Compound	System	Theory	Remark	Result
Mo(CO)₆ on non-crystalline HfO₂ with 6.7 F per nm²	0.84 intact molecules per nm²	r2SCAN+rVV10	one small patch, and a learned potential made the glass; the surface is metastable, as it has a lower form	adsorbate net charge from Bader analysis 0.05 e; vacuum energy level shift on adsorption -0.64 eV
SiH₂Cl_ad on the Si termination of tetragonal WSi₂(112) already bearing W adatoms at an areal density of 18.5 nm⁻²	periodic surface cell of 1.24 square nanometres	rev-vdW-DF2	an adsorbed state may be short-lived; the layer is metastable	q_ads (Bader) -0.61 e; ΔΦ (after minus before adsorption) 0.02 eV; upper end of the adsorbate's harmonic vibrational spectrum 2107 1/cm